When a (100)-oriented surface of IrLaPtSi2 (space group P4/nmm) (6.3-Å-thick slab) is calculated with mBEEF (remark: doubtful: it includes the strain energy of another functional's geometry), the E_surf is 1.6 J/m2. When a (11-20)-oriented surface of Cd3Mg2Se3Te2 (space group R3m) (8.8-Å-thick slab) is calculated with PBEsol, the E_surf is 0.3 J/m2. When the (11-20) surface of Na2Ta2SeS3 (space group P3m1) (8.5 Å film) is calculated with HSE06 (remark: doubtful: it includes the strain energy of another functional's geometry), the E_surf is 1.1 J/m2. When a (110)-oriented surface of Ba2N3P (space group Cmcm) (10.9-Å-thick slab) is calculated with r²SCAN, the E_surf is 0.7 J/m2. When a (100)-oriented surface of CaPRu (space group P4/nmm) (12.1-Å-thick slab) is calculated with PET-OMAD-S (machine-learned potential), the E_surf is 1.3 J/m2. When a (11-20)-oriented surface of Al5Co2 (space group R-3m) (6.9-Å-thick slab) is calculated with BEEF-vdW (remark: doubtful: it includes the strain energy of another functional's geometry), the E_surf is 1.6 J/m2. We ran PET-OMat-S (machine-learned potential) on a (100)-oriented surface of As2BaSc2 (space group I4/mmm) (6.6-Å-thick slab) and found that its E_surf is 0.9 J/m2. When a (010)-oriented surface of BaCaZn (space group C2/m) (4.4-Å-thick slab) is calculated with r²SCAN+SOC (remark: doubtful: it includes the strain energy of another functional's geometry), the E_surf is 0.5 J/m2.